At the MACE-MPA-0 (machine-learned potential) level, WRu2Ni2 [Fmm2, orthorhombic] shows a Hill-averaged shear modulus GH of 97.33 GPa, an isotropic Young's modulus in the Voigt–Reuss–Hill (VRH) scheme of 259.4 GPa, an elastic tensor component C11 of 391.7 GPa, an elastic tensor component C12 of 175.1 GPa, an elastic tensor component C13 of 218.6 GPa and an elastic tensor component C33 of 317.5 GPa.
At the r²SCAN level, the (001) surface of PdNi2P [Cmcm] (13.0 Å film) shows a WF of 4.10 eV.
At the HSE06 level, a (11-20)-oriented Ba2MgSn6 surface [P-3m1, trigonal] (10.4-Å-thick slab) shows a WF of 3.94 eV.
At the PBEsol level, a Sb atom occupying a Zn lattice site in Ti2ZnN MAX phase (site fraction 1/8) shows a substitution energy of -1.34 eV.
At the PBEsol level, a Fe atom occupying a Rh lattice site in CrIr2Rh [Ama2, orthorhombic] (site fraction 1/8) (remark: doubtful) shows an average DOS within approximately ±0.4 eV of the Fermi level of 0.866 states/eV per atom, a spin polarisation in the vicinity of the Fermi level of 16.05 %, a net μ_spin per cell of 2.138 μB and a largest local spin magnetic moment μ_spin of 1.552 μB.
At the r²SCAN level, a (100)-oriented V7W2Mo2 surface [C2/m, monoclinic] (16.2-Å-thick slab) shows a WF of 3.44 eV.
According to PBEsol, Ir3Zn2Ga [Cmmm, orthorhombic] has a ΔHf of -0.27 eV/atom.
At the HSE06 level, CrCdO6I [P312, trigonal] (remark: not the ground state) shows a computed bandgap energy of 2.68 eV.
At the MACE-MPA-0 (machine-learned potential) level, Sb substituting for Bi in Sc4GeCBi [P21/m] (1 in 4) shows a substitution energy of -0.65 eV.
According to BEEF-vdW, a (0001)-oriented Ir2CoAl4 surface [R-3m, rhombohedral] (13.3-Å-thick slab) has a surface energy of 1.56 J m⁻².
According to PBEsol, a (010)-oriented Sc2ZrNiAu2Al3 surface [Amm2, orthorhombic] (6.2-Å-thick slab) has an average DOS within approximately ±0.2 eV of the Fermi level of 0.989 states/eV per atom.
At the PBEsol level, a (100)-oriented BaGa4 surface [I4/mmm, tetragonal] (11.3-Å-thick slab) shows a computed bandgap energy of 0.00 eV.
At the r²SCAN level, a (11-20)-oriented Ge5Si4C surface [R3m, rhombohedral] (7.6-Å-thick slab) (remark: doubtful: the gap is so narrow that the bands may be crossed or inverted) shows a computed bandgap energy of 0.10 eV.
At the r²SCAN level, a (11-20)-oriented Sc4PtNi3 surface [R-3m, rhombohedral] (11.2-Å-thick slab) shows a surface energy of 1.41 J m⁻².
At the r²SCAN level, a (10-10)-oriented MnCoGe surface [P6_3/mmc, hexagonal] (13.9-Å-thick slab) (remark: doubtful) shows a surface energy of 1.77 J m⁻².
At the HSE06 level, the (010) surface of CdHg4STe4 [Imm2] (11.3 Å film) shows a computed lowest direct band-gap energy E_dir of 1.235 eV.
At the SevenNet-l3i5 (machine-learned potential) level, a neutral vacancy on the Ti sublattice (site 1 of 3) in Ti3GeO8 [P2, monoclinic] (24-site supercell, all Δμ = 0 relative to the elemental phases) shows a formation energy of 14.43 eV.
At the HSE06 level, Zn2GeTe4 [I-42m, tetragonal] shows a computed largest eigenvalue gap in the neighborhood of the Fermi level of 1.306 eV and a computed E_LUMO − E_HOMO of 1.306 eV.
According to r²SCAN, CoIn4 [Pm-3m] has a lattice constant a of 4.953 angstrom, a ρ of 7.082 g/cc, a mean nearest-neighbor separation of 2.682 angstrom and an average nearest-neighbor distance around In (CN = 2) of 2.733 angstrom.
At the r²SCAN level, a P atom occupying a Sn lattice site (site 1 of 4) in SiSn [P3m1, trigonal] (site fraction 1/16) (remark: doubtful: the moment doesn't fit the electron count, so bands are partly filled on this k-mesh) shows a net μ_spin per cell of 0.778 μB and a largest local spin magnetic moment μ_spin of 0.071 μB.
At the r²SCAN+D3(BJ)-ATM level, a S atom occupying a Cl lattice site in Rb4AuI2Cl [P2/m, monoclinic] (site fraction 1/4) shows a net μ_spin per cell of 1 μB and a largest local spin magnetic moment μ_spin of 0.880 μB.
According to r²SCAN+SOC, Ru2AlSi [P4/mmm] has an average DOS within approximately ±0.4 eV of the Fermi level of 0.413 states/eV per atom.
At the LDA level, InGaNSb [Pmn2_1, orthorhombic] (remark: doubtful: it includes the strain energy of another functional's geometry) shows a ΔHf of -0.03 eV/atom.
At the PBEsol+DMFT level, neutral antisite Fe on the Rh sublattice in Ca3RhFeO6 [R-3c, rhombohedral] (44 atoms per supercell) shows a maximum PM-phase persistent d-shell moment of 4.737 μB and a maximum instantaneous local moment of a d shell of 4.762 μB.